Calculated properties

Task: estimate the r2SCAN ΔSCF on r2SCAN+rVV10 geometries result for a surface Ge atom (bonded to H and 3 Ge; 0.5 Å below the adsorbate-free surface's top heavy atom) beside reacted H2Se (split into HSe (on Ge) and H (on Ge)) on p(2×2) asymmetric-dimer reconstruction of clean Ge(100) (adsorption density 0.78 nm⁻²) (remark: its lab check passed, but had no case like this; a 3p hole stands in for the 3d one; other products may be lower).
Answer: core-level Ge 3d5/2 binding energy (from the vacuum level of the adsorbate-free surface, calibrated to one measured line) 34.03 eV, core-level Ge 3d5/2 binding-energy shift (relative to the substrate's own line) 0.23 eV, initial-state part of the Ge 3d5/2 shift (relative to the substrate's own line) 0.08 eV and final-state (screening) part of the Ge 3d5/2 shift (relative to the substrate's own line) 0.15 eV